Computed values

Q: What does PBEsol give for nickel in Fm-3m (sheared along [1-10] on (111), cell otherwise free to relax)?
A: The min. Ni-Ni distance at max. stress (neighbors defined at zero strain) is 2.38 Å and the max. Ni-Ni interatomic distance at max. stress (zero-strain neighbor list) is 2.63 Å.